Relaxed structures from a DFT study of these cases:
- N on O's site with added H near the interface of amorphous HfO2 on amorphous In3GaZn2O8
- N on O's site near the interface of amorphous HfO2 on amorphous In3GaZn2O8

They can include metastable forms and reference structures, such as a clean host or a free molecule. Learned potentials proposed many of the starting structures, and made any amorphous part.

A periodic cell (Ga10HHf40In30NO159Zn20), relaxed in r2SCAN:
261
Lattice="11 0 0 0 11 0 0 0 26.6804" pbc="T T T"
O 4.351 5.727 0.334
In 1.725 9.253 0.284
O 5.072 10.994 0.518
Ga 0.839 4.078 0.745
O 3.473 8.251 0.729
O 10.507 5.386 0.914
In 9.624 1.83 0.961
Zn 5.069 1.865 1.078
O 0.406 7.777 1.132
O 6.995 5.292 1.436
Zn 6.908 7.39 1.437
O 7.428 9.646 1.486
O 8.857 7.334 1.594
In 9.625 9.38 1.812
O 0.572 2.613 1.914
O 0.709 10.195 1.929
In 1.858 0.947 2.038
O 1.937 5.035 1.997
In 4.854 9.494 1.965
In 3.657 6.487 2.111
Zn 7.23 0.405 2.293
In 8.878 5.255 2.337
O 3.559 2.155 2.399
Ga 0.732 6.448 2.411
O 9.242 0.397 2.487
O 6.404 2.254 2.531
Zn 5.93 4.105 2.476
O 9.124 3.187 2.759
O 5.378 7.595 2.761
O 3.129 10.398 2.957
Zn 3.02 3.779 3.309
O 2.121 7.32 3.301
O 4.588 5.003 3.475
O 5.792 10.69 3.537
O 10.513 5.893 3.67
Zn 4.277 0.87 3.798
In 1.56 9.226 3.757
O 10.283 9.074 3.905
Zn 7.749 2.409 3.984
In 10.972 3.403 3.971
O 0.687 1.282 4.237
O 7.888 5.606 4.227
In 9.954 0.116 4.534
In 5.769 6.57 4.658
In 9.243 7.357 4.682
O 1.849 3.879 4.821
O 7.283 8.08 4.844
O 8.015 0.678 4.954
In 6.642 9.926 5.318
O 3.499 1.371 5.43
O 9.787 3.66 5.642
O 7.057 3.066 5.689
O 3.861 6.889 5.72
Ga 8.07 4.636 5.847
O 1.869 9.168 5.815
In 1.541 1.336 6.204
In 2.609 5.252 6.21
O 6.298 5.477 6.338
O 4.734 9.704 6.329
O 10.719 0.077 6.517
O 9.878 7.984 6.546
Ga 3.395 8.426 6.604
Ga 4.226 0.417 6.84
Zn 5.48 3.563 6.835
In 7.606 1.393 7.008
Zn 0.319 9.189 6.975
O 7.483 10.306 7.173
O 5.534 1.551 7.391
O 8.796 5.372 7.41
O 0.996 5.595 7.415
O 3.797 4.18 7.478
In 10.553 4.034 7.659
O 2.693 0.371 7.826
O 0.855 2.349 7.917
Ga 9.116 7.114 7.936
O 9.065 2.326 8.101
Zn 6.434 6.045 8.139
O 2.967 8.084 8.408
In 10.325 0.571 8.552
O 6.345 4.043 8.741
O 7.513 7.594 8.739
O 0.543 9.741 8.86
Zn 1.385 6.697 8.973
In 7.032 9.728 9.102
O 10.385 7.065 9.269
Zn 5.374 1.291 9.409
Zn 2.076 2.045 9.401
In 4.34 4.45 9.516
In 2.632 9.953 9.45
O 7.223 0.924 9.571
O 4.841 10.363 9.605
In 8.02 3.389 9.738
O 10.074 4.332 9.748
O 5.311 6.391 9.746
O 9.1 10.013 9.731
O 3.986 2.459 9.902
O 2.669 5.626 10.172
Ga 10.529 8.803 10.274
O 10.517 1.167 10.486
In 3.72 7.376 10.641
O 1.321 7.897 10.727
O 2.319 0.521 10.758
Ga 9.787 5.947 10.791
In 6.969 7.098 11.029
O 7.98 5.327 11.12
O 6.562 9.104 11.133
In 8.525 0.579 11.222
O 1.618 3.007 11.188
O 9.159 7.697 11.336
In 10.555 3.037 11.52
O 3.461 9.142 11.645
Ga 5.072 10.135 11.571
N 8.459 2.645 11.675
Zn 0.763 0.397 11.867
In 3.556 1.957 11.953
O 4.021 4.085 12.141
In 2.015 4.848 12.056
O 10.861 9.682 12.077
O 5.416 0.898 12.221
O 10.878 5.297 12.179
O 5.194 6.845 12.458
Zn 7.852 4.069 12.727
In 1.396 8.351 12.785
O 8.052 10.645 13.029
In 9.138 8.795 13.112
O 10.82 1.519 13.189
Ga 4.909 5.207 13.252
O 2.219 6.468 13.472
O 2.627 1.004 13.59
O 5.194 9.873 13.674
O 6.411 4.355 13.835
O 10.693 7.58 13.935
Zn 5.804 8.042 13.934
O 1.23 3.911 13.963
O 7.662 7.648 13.988
H 9.729 3.418 14.072
Hf 6.381 0.426 14.176
O 9.342 4.289 14.273
Hf 0.12 5.672 14.361
Zn 3.389 10.376 14.356
Zn 9.808 0.685 14.694
Hf 1.207 2.047 14.687
O 2.261 8.784 14.718
O 4.285 5.33 15.022
O 5.25 1.986 15.066
O 8.087 0.485 15.384
Hf 3.108 6.987 15.408
O 0.487 10.929 15.399
Zn 8.239 6.782 15.551
O 10.457 2.42 15.708
O 4.887 7.996 15.673
Hf 5.825 3.95 15.763
O 1.48 5.888 15.969
O 9.922 5.891 16.092
O 2.485 2.414 16.234
O 5.864 10.798 16.166
O 3.125 10.759 16.312
O 7.495 2.853 16.385
O 6.955 5.489 16.409
Hf 9.288 3.872 16.502
Hf 1.386 9.752 16.669
Hf 4.356 1.264 16.821
O 7.645 7.992 17.033
Hf 5.801 8.969 17.186
Hf 7.788 0.954 17.306
O 4.669 3.455 17.347
O 2.513 7.839 17.34
O 10.788 8.28 17.384
O 0.139 4.163 17.638
O 9.48 10.72 17.664
Hf 0.68 6.463 17.756
Hf 2.029 3.348 17.917
O 9.25 2.129 18.244
O 8.646 4.7 18.246
O 5.943 1.307 18.301
Hf 9.036 8.842 18.34
Hf 7.072 6.055 18.366
O 5.32 7.411 18.434
O 4.495 9.912 18.536
O 7.225 10.059 18.52
O 1.294 10.687 18.478
O 3.371 1.914 18.675
O 2.205 5.197 18.771
O 0.902 2.157 19.121
Hf 10.495 0.588 19.227
Hf 5.242 3.021 19.441
O 5.994 4.838 19.371
Hf 3.612 8.159 19.375
Hf 10.061 3.7 19.472
O 8.354 7.222 19.499
O 10.681 5.881 19.552
O 1.473 7.711 19.736
O 10.021 9.509 19.996
Hf 5.911 10.718 20.039
Hf 2.512 0.681 20.078
O 6.831 2.441 20.501
O 4.521 1.05 20.725
O 9.834 1.95 20.715
Hf 1.533 5.782 20.689
O 3.625 6.61 20.692
O 2.72 9.707 20.729
O 8.722 4.516 20.764
O 5.099 9.058 20.922
O 0.648 0.194 21.006
O 4.29 3.702 21.145
O 0.501 3.994 21.065
Hf 9.292 6.368 21.166
Hf 0.704 9.088 21.198
O 7.34 10.677 21.394
O 2.305 1.928 21.714
O 0.105 6.991 21.908
Hf 7.483 3.48 21.999
Hf 0.326 2.136 22.096
O 8.021 7.631 22.104
Hf 4.409 5.499 22.231
O 6.42 5.206 22.396
O 2.268 5.643 22.571
Hf 3.914 9.133 22.594
Hf 4.15 2.15 22.653
Hf 8.205 9.544 22.679
O 1.967 8.57 22.825
O 10.223 9.413 22.8
O 4.194 0.033 23.117
O 8.868 5.394 23.107
O 6.189 2.357 23.258
O 8.896 2.619 23.281
O 4.817 7.371 23.288
O 4.041 4.053 23.63
O 0.611 0.669 23.738
O 0.444 3.244 23.824
Hf 7.261 6.599 23.819
Hf 1.353 6.883 23.852
O 7.276 8.66 24.28
O 8.62 10.932 24.266
Hf 9.736 4.2 24.545
O 3.217 1.836 24.562
Hf 7.521 1.71 24.693
Hf 10.509 10.248 24.705
O 6.134 0.192 24.93
O 10.932 5.91 24.917
O 3.752 9.196 24.861
O 5.758 5.786 25.005
O 2.805 6.308 25.072
Hf 4.126 0.116 25.267
Hf 1.183 1.886 25.287
O 0.59 8.506 25.25
O 8.056 3.514 25.501
O 8.393 6.281 25.517
Hf 3.873 4.303 25.602
Hf 4.49 7.378 25.601
Hf 7.281 9.894 26.094
O 10.846 0.56 26.216
O 10.605 3.117 26.202
O 9.291 9.15 26.227
O 5.309 3.127 26.341
O 2.176 3.51 26.286
Zn 6.768 4.689 26.311
Hf 10.027 7.112 26.365
O 2.388 0.307 26.517
O 6.044 8.286 26.571
O 7.926 0.965 26.654

A periodic cell (Ga10HHf40In30NO159Zn20, charge +3, net moment 1 μB), relaxed in r2SCAN:
261
Lattice="11 0 0 0 11 0 0 0 26.6804" pbc="T T T"
In 1.711 9.226 0.248
O 4.348 5.791 0.341
O 5.08 10.921 0.462
Ga 0.814 4.056 0.723
O 3.46 8.258 0.734
In 9.617 1.804 0.921
O 10.477 5.361 0.912
Zn 5.009 1.734 1.049
O 0.415 7.738 1.122
O 7.012 5.325 1.409
Zn 6.907 7.389 1.423
O 7.393 9.637 1.48
O 8.859 7.328 1.652
In 9.594 9.369 1.771
In 1.842 0.915 1.938
O 0.558 2.587 1.906
In 4.839 9.47 1.95
O 0.67 10.174 1.892
Zn 5.715 4.052 2.014
O 1.932 5.028 1.951
In 3.625 6.51 2.119
Zn 7.199 0.399 2.261
In 8.853 5.207 2.332
O 9.225 0.377 2.436
O 3.527 2.098 2.392
O 6.373 2.22 2.443
Ga 0.708 6.403 2.399
O 9.12 3.157 2.791
O 5.375 7.586 2.77
O 3.09 10.373 2.92
Zn 3.005 3.767 3.211
O 2.075 7.277 3.349
O 4.61 4.952 3.371
O 5.727 10.669 3.535
O 10.504 5.823 3.668
In 1.509 9.207 3.678
Zn 4.194 0.835 3.797
Zn 7.621 2.455 3.879
O 10.251 9.059 3.909
In 10.957 3.362 3.972
O 0.634 1.254 4.279
O 7.922 5.547 4.286
In 9.906 0.104 4.458
In 5.801 6.438 4.568
In 9.228 7.327 4.607
O 1.847 3.867 4.736
O 7.949 0.63 4.829
O 7.264 7.988 4.909
In 6.573 9.838 5.248
O 3.444 1.263 5.478
O 7.039 3.053 5.653
O 9.794 3.582 5.724
O 3.873 6.848 5.68
O 1.821 9.309 5.768
Ga 8.111 4.568 5.877
In 2.616 5.206 6.089
In 1.497 1.037 6.198
O 6.332 5.435 6.37
O 4.731 9.613 6.411
O 9.952 7.729 6.533
Ga 3.309 8.4 6.49
O 10.577 10.994 6.534
In 7.64 1.325 6.783
Zn 5.451 3.541 6.783
Ga 4.231 0.341 6.857
Zn 0.222 9.126 6.907
O 7.437 10.259 7.115
O 5.582 1.467 7.304
O 0.992 5.447 7.347
O 3.785 4.189 7.448
O 8.775 5.111 7.636
In 10.659 3.89 7.657
O 2.74 0.292 7.926
O 0.788 2.138 7.947
Ga 9.235 6.894 7.949
Zn 6.223 6.254 8.005
O 8.851 2.129 8.224
O 2.782 8.025 8.24
In 10.311 0.581 8.591
O 7.622 7.458 8.681
O 6.173 3.694 8.792
Zn 1.49 6.618 8.784
O 0.406 9.669 8.867
In 7.06 9.478 8.968
Zn 5.627 1.761 9.232
O 10.551 7.022 9.323
Zn 2.123 1.926 9.363
In 8.097 3.722 9.443
In 4.229 4.437 9.512
In 2.455 9.828 9.465
O 9.001 10.071 9.607
O 5.378 6.308 9.711
O 3.962 2.393 9.895
O 10.127 4.205 9.864
O 6.516 0.261 9.976
O 2.659 5.736 10.131
Ga 10.281 8.797 10.183
O 4.422 9.463 10.203
O 10.216 1.295 10.598
In 3.861 7.463 10.637
O 2.206 0.445 10.775
Ga 9.849 5.887 10.823
O 1.998 8.308 11.027
In 8.376 0.469 11.122
O 1.647 3.026 11.111
O 7.995 5.194 11.053
In 6.959 6.977 11.133
O 6.811 9.004 11.14
O 7.41 2.428 11.209
O 9.106 7.597 11.259
H 6.526 2.001 11.515
Ga 5.495 10.329 11.46
Zn 0.632 0.289 11.805
In 10.698 3.029 11.805
In 3.484 1.95 11.941
O 10.718 9.556 11.897
O 4.026 4.131 12.049
In 2.043 4.9 12.006
O 0.018 5.521 12.167
O 5.482 1.107 12.28
O 5.087 6.888 12.404
Zn 7.473 3.892 12.502
In 1.229 8.321 12.92
In 9.008 8.777 13.048
O 7.987 10.705 12.99
O 10.842 1.314 13.199
N 9.188 3.553 13.236
Ga 4.783 5.252 13.275
O 5.117 9.905 13.404
O 2.192 6.459 13.526
O 2.663 1.021 13.601
O 1.163 3.84 13.841
O 6.302 4.401 13.792
O 7.568 7.547 13.842
Zn 5.752 8.117 13.887
O 10.563 7.62 13.979
O 9.433 4.416 14.227
Hf 6.324 0.446 14.251
Hf 0.185 5.684 14.381
Zn 3.385 10.387 14.381
Hf 1.189 1.991 14.717
O 2.253 8.799 14.701
Zn 9.771 0.691 14.775
O 4.242 5.344 15.043
O 5.251 2.002 15.078
O 8.03 0.426 15.412
O 0.474 10.926 15.411
Zn 8.214 6.766 15.479
Hf 3.104 7.015 15.452
O 4.882 8.028 15.606
O 10.447 2.407 15.694
Hf 5.816 3.961 15.77
O 1.488 5.87 15.991
O 9.913 5.88 16.042
O 5.693 10.71 16.033
O 2.477 2.442 16.213
O 7.513 2.86 16.322
O 3.06 10.784 16.307
O 6.941 5.501 16.378
Hf 9.302 3.882 16.474
Hf 1.35 9.755 16.716
Hf 4.312 1.268 16.818
O 7.66 8 16.962
Hf 5.806 8.952 17.174
Hf 7.817 0.999 17.34
O 4.661 3.464 17.333
O 2.511 7.861 17.324
O 10.788 8.273 17.376
O 0.139 4.166 17.621
O 9.494 10.732 17.66
Hf 0.69 6.467 17.792
Hf 2.021 3.357 17.92
O 5.939 1.303 18.234
O 9.25 2.143 18.232
O 8.648 4.694 18.21
Hf 7.08 6.043 18.349
Hf 9.03 8.843 18.312
O 5.31 7.39 18.38
O 7.212 10.072 18.45
O 4.501 9.902 18.506
O 1.29 10.685 18.495
O 3.366 1.906 18.658
O 2.211 5.195 18.774
O 0.899 2.159 19.113
Hf 10.494 0.584 19.243
Hf 5.24 3.017 19.433
O 6.003 4.826 19.35
Hf 3.626 8.148 19.384
Hf 10.065 3.705 19.464
O 10.68 5.874 19.543
O 8.353 7.225 19.462
O 1.481 7.692 19.71
O 10.022 9.498 19.976
Hf 5.902 10.706 20.014
Hf 2.514 0.681 20.086
O 6.841 2.419 20.452
O 4.528 1.043 20.702
O 9.828 1.953 20.698
O 8.712 4.523 20.736
Hf 1.539 5.771 20.702
O 3.629 6.606 20.706
O 2.718 9.698 20.715
O 5.095 9.04 20.884
O 0.645 0.189 21.008
O 4.309 3.691 21.148
O 0.498 3.989 21.055
Hf 9.29 6.369 21.155
Hf 0.703 9.076 21.186
O 7.351 10.656 21.341
O 2.309 1.926 21.714
O 0.113 6.972 21.895
Hf 7.483 3.462 21.96
Hf 0.319 2.13 22.089
O 8.001 7.623 22.068
Hf 4.415 5.48 22.249
O 6.427 5.189 22.381
O 2.273 5.611 22.578
Hf 3.911 9.106 22.572
Hf 8.211 9.531 22.641
Hf 4.157 2.142 22.654
O 1.967 8.541 22.805
O 10.229 9.39 22.776
O 4.189 0.008 23.089
O 8.876 5.407 23.092
O 6.207 2.336 23.226
O 8.924 2.613 23.229
O 4.84 7.362 23.271
O 0.617 0.655 23.72
O 4.07 4.029 23.658
O 0.456 3.237 23.813
Hf 7.246 6.601 23.784
Hf 1.353 6.861 23.846
O 8.636 10.913 24.224
O 7.279 8.66 24.252
Hf 9.738 4.187 24.509
Hf 7.559 1.675 24.634
O 3.242 1.817 24.57
Hf 10.514 10.232 24.68
O 3.717 9.164 24.835
O 6.131 0.197 24.897
O 10.927 5.894 24.916
O 5.745 5.78 24.988
O 2.809 6.278 25.069
Hf 4.121 0.076 25.223
O 0.578 8.481 25.236
Hf 1.189 1.877 25.262
O 8.04 3.488 25.446
O 8.375 6.269 25.513
Hf 3.855 4.346 25.628
Hf 4.494 7.38 25.596
Hf 7.267 9.887 26.07
O 10.857 0.545 26.195
O 10.59 3.101 26.18
Zn 6.884 4.788 26.245
O 9.279 9.13 26.22
O 2.166 3.499 26.273
Hf 10.024 7.089 26.359
O 2.392 0.282 26.5
O 6.05 8.27 26.549
O 7.931 0.943 26.605
O 5.245 3.3 26.655

A periodic cell (Ga10HHf40In30NO159Zn20, charge +5, net moment 1 μB), relaxed in r2SCAN:
261
Lattice="11 0 0 0 11 0 0 0 26.6804" pbc="T T T"
In 1.767 9.265 0.274
O 4.413 5.751 0.357
O 5.117 0.006 0.518
Ga 0.88 4.093 0.728
O 3.516 8.276 0.755
In 9.672 1.84 0.924
O 10.544 5.394 0.893
Zn 5.085 1.876 1.073
O 0.46 7.784 1.141
O 7.032 5.313 1.425
Zn 6.955 7.407 1.435
O 7.457 9.662 1.493
O 8.906 7.357 1.641
In 9.674 9.408 1.778
O 0.631 2.626 1.902
O 0.76 10.212 1.922
In 1.922 0.959 2.001
O 1.99 5.068 1.964
In 4.897 9.527 1.98
In 3.692 6.529 2.121
Zn 7.251 0.428 2.257
In 8.919 5.246 2.296
O 9.286 0.417 2.437
O 3.611 2.162 2.441
Zn 5.921 4.142 2.438
Ga 0.78 6.454 2.415
O 6.445 2.291 2.466
O 9.194 3.196 2.741
O 5.426 7.629 2.771
O 3.174 10.422 2.988
Zn 3.046 3.812 3.259
O 2.15 7.305 3.384
O 4.618 5.045 3.508
O 5.816 10.725 3.566
O 10.555 5.864 3.65
In 1.604 9.24 3.732
Zn 4.285 0.889 3.854
Zn 7.773 2.45 3.872
In 0.038 3.411 3.928
O 10.344 9.114 3.904
O 0.776 1.295 4.244
O 7.942 5.632 4.21
In 10.015 0.17 4.44
In 5.825 6.609 4.628
In 9.28 7.386 4.553
O 8.057 0.696 4.837
O 1.877 3.967 4.777
O 7.343 8.092 4.912
In 6.688 9.943 5.3
O 3.595 1.351 5.56
O 7.063 3.11 5.585
O 9.825 3.633 5.628
Ga 8.116 4.645 5.788
O 3.937 7.028 5.777
O 1.93 9.42 5.845
In 2.67 5.378 6.058
In 1.616 1.084 6.19
O 6.362 5.505 6.314
O 10.054 7.808 6.448
O 10.665 0.116 6.498
O 4.881 9.752 6.548
Ga 3.432 8.577 6.62
Zn 5.472 3.602 6.728
In 7.713 1.444 6.773
Zn 0.236 9.243 6.862
Ga 4.381 0.49 6.992
O 7.615 10.377 7.144
O 3.772 4.225 7.375
O 1.112 5.645 7.403
O 5.72 1.604 7.482
In 10.784 4.037 7.478
O 8.859 5.212 7.484
Ga 9.284 7.002 7.846
O 0.858 2.256 7.894
O 2.847 0.371 7.999
Zn 6.352 6.182 8.046
O 8.972 2.261 8.155
O 3.009 8.206 8.441
In 10.337 0.697 8.575
O 6.238 3.978 8.625
O 7.68 7.508 8.561
O 0.391 9.835 8.8
Zn 1.499 6.818 8.912
In 7.19 9.496 8.945
Zn 2.276 2.049 9.209
In 8.165 3.918 9.265
O 10.495 7.146 9.27
In 4.247 4.557 9.391
Zn 5.861 1.965 9.456
In 2.369 9.959 9.563
O 10.196 4.448 9.65
O 5.488 6.266 9.774
O 9.034 10.166 9.764
O 4.06 2.536 9.88
O 6.342 0.148 10.016
O 2.784 5.949 10.184
Ga 10.454 8.918 10.275
In 4.107 7.629 10.5
O 10.206 1.384 10.638
O 2.081 0.687 10.699
O 7.433 2.564 10.733
Ga 9.847 6.09 10.76
O 1.284 8.291 10.8
O 6.212 8.739 10.77
O 1.701 3.209 11.049
In 8.233 0.659 11.095
O 8.124 5.227 11.114
O 3.76 9.562 11.135
In 10.695 3.3 11.308
O 9.12 7.773 11.292
In 7.008 6.949 11.362
Ga 5.429 10.347 11.532
Zn 0.583 0.489 11.831
In 3.498 2.003 11.876
In 2.114 5.03 11.958
O 10.927 5.401 12.114
O 3.982 4.098 12.192
O 10.682 9.836 12.184
Zn 7.266 3.664 12.263
O 5.381 1.107 12.371
O 5.035 6.875 12.472
O 7.666 10.533 12.758
In 1.198 8.422 12.866
N 9.665 2.554 13.129
In 9.002 8.876 13.109
O 8.413 2.282 13.313
Ga 4.846 5.235 13.284
O 10.485 1.445 13.407
O 2.432 1.018 13.458
O 2.138 6.51 13.474
O 5.122 9.959 13.602
O 6.411 4.388 13.742
O 7.475 7.544 13.653
O 1.066 3.847 13.922
O 10.533 7.623 13.947
Zn 5.648 8.137 13.883
Hf 6.332 0.491 14.208
Hf 0.161 5.698 14.283
Zn 3.329 10.456 14.302
O 2.263 8.818 14.643
Hf 1.25 2.037 14.712
O 4.228 5.329 15.049
Zn 9.837 0.339 15.073
O 5.093 1.983 15.059
O 9.432 5.258 15.164
Zn 7.932 6.625 15.282
O 8.062 0.145 15.36
Hf 3.054 7.03 15.396
O 0.613 10.985 15.413
O 4.852 8.007 15.632
Hf 5.698 3.884 15.714
O 10.374 2.304 15.847
O 1.301 6.051 15.952
O 2.432 2.455 16.219
O 7.393 2.671 16.24
O 5.832 10.846 16.177
O 3.12 10.774 16.265
O 6.979 5.3 16.407
Hf 9.005 3.861 16.574
H 10.549 1.996 16.752
Hf 1.448 9.742 16.76
Hf 4.345 1.239 16.896
O 7.647 7.904 16.883
Hf 5.799 8.962 17.156
Hf 7.732 0.848 17.29
O 4.672 3.416 17.345
O 2.54 7.894 17.292
O 10.79 8.217 17.346
O 0.114 4.218 17.551
O 9.51 10.723 17.625
Hf 1.997 3.368 17.94
Hf 0.852 6.548 17.927
O 9.17 2.156 18.173
O 8.697 4.814 18.213
O 5.953 1.279 18.335
Hf 7.033 6.093 18.349
Hf 9.041 8.79 18.286
O 5.347 7.419 18.403
O 7.235 10.006 18.439
O 4.516 9.917 18.496
O 1.302 10.681 18.491
O 3.334 1.906 18.681
O 2.271 5.185 18.779
O 0.813 2.154 19.015
Hf 10.461 0.558 19.285
O 6.011 4.833 19.331
Hf 5.25 3.028 19.491
Hf 10.107 3.72 19.459
O 8.343 7.229 19.455
Hf 3.702 8.174 19.484
O 10.729 5.899 19.558
O 1.558 7.686 19.7
O 10.058 9.464 19.924
Hf 5.921 10.722 20.036
Hf 2.523 0.679 20.129
O 6.846 2.462 20.501
O 4.534 1.038 20.722
O 9.838 1.967 20.679
O 8.742 4.524 20.709
O 3.667 6.585 20.723
O 2.726 9.713 20.741
Hf 1.581 5.752 20.767
O 5.095 9.048 20.901
O 0.631 0.186 21.002
O 0.549 3.97 21.013
O 4.301 3.711 21.162
Hf 9.31 6.374 21.172
Hf 0.713 9.074 21.224
O 7.401 10.65 21.309
O 2.302 1.922 21.721
O 0.153 6.986 21.881
Hf 7.534 3.489 22.005
Hf 0.307 2.124 22.137
O 8.048 7.637 22.085
Hf 4.461 5.504 22.3
O 6.466 5.211 22.39
O 2.298 5.633 22.617
Hf 3.927 9.14 22.647
Hf 4.179 2.157 22.679
Hf 8.227 9.55 22.669
O 1.985 8.575 22.828
O 10.247 9.408 22.769
O 4.242 0.036 23.115
O 8.918 5.394 23.07
O 6.232 2.357 23.233
O 8.973 2.618 23.25
O 4.843 7.389 23.294
O 0.625 0.677 23.72
O 4.085 4.044 23.658
O 0.497 3.264 23.811
Hf 7.308 6.607 23.83
Hf 1.4 6.892 23.904
O 8.659 10.936 24.236
O 7.312 8.664 24.269
Hf 9.778 4.213 24.542
O 3.242 1.821 24.551
Hf 7.564 1.707 24.679
Hf 10.535 10.251 24.704
O 6.173 0.196 24.92
O 10.971 5.915 24.919
O 3.769 9.203 24.87
O 5.792 5.801 24.995
O 2.846 6.319 25.106
Hf 4.169 0.125 25.278
Hf 1.227 1.89 25.279
O 0.621 8.508 25.252
O 8.083 3.525 25.457
O 8.447 6.279 25.505
Hf 3.907 4.328 25.632
Hf 4.541 7.393 25.627
Hf 7.315 9.905 26.094
O 10.894 0.554 26.201
O 10.645 3.122 26.183
O 9.324 9.155 26.225
O 5.338 3.146 26.35
O 2.219 3.5 26.288
Zn 6.803 4.684 26.303
Hf 10.074 7.117 26.372
O 2.434 0.325 26.526
O 7.972 0.971 26.63
O 6.093 8.296 26.57
